Simulation summary

α-cristobalite SiO2(101) with 4.9 single silanols per nm², band of the rock of CH3 bonded to N (mixed with the antisymmetric deformation of CH3 bonded to N; the highest in wavenumber of 3 such; 2 modes per cell) at the reacting site before the step O-Hf(C5H5)(NMe2)2* → O-HfH(C5H5)(NMe2)* + MeN=CH2 (earlier: HfCp(NMe2)3 binds at O-H and loses NMe2 as HNMe2), 1.6 nm² cell by DFT (PBEsol) (remark: such values missed their lab check in r2SCAN+rVV10) → intensity-weighted ⟨ν̃_harm⟩ 1233 cm-1
Si(100)-(2×1) surface made up of H–Si–Si–NH2 dimers with all NH2 groups on one side of the row, band of the bend of SiH bonded to three Si (mixed with the Si-N stretch of NH2 bonded to Si; 7 modes per cell) at the reacting site after the step N-H* + HfCl4 → N-HfCl3* + HCl, 1.2 nm² cell by r²SCAN+rVV10 (remark: the product may have lower forms; less sure, as it couples to atoms that were held) → intensity-weighted ⟨ν̃_harm⟩ 621 cm-1, harmonic frequency with H replaced by D 466 cm-1
hydroxylated (-111) surface of monoclinic HfO2 with 2.3 terminal OH/nm² and 2.3 bridging OH/nm², band of the bend of CH bonded to two C (the 4th highest in wavenumber of 9 such; 2 modes per cell) at the reacting site after the step OH* + aniline → NHPh* + H2O, 1.3 nm² cell by DFT (PBEsol) (remark: such values missed their lab check in r2SCAN+rVV10; the product may have lower forms) → intensity-weighted ⟨ν̃_harm⟩ 1139 cm-1